DFT (LDA) gives TlAuScLi [F-43m, no. 216] a mean atomic volume of 17.4 Å³ per atom.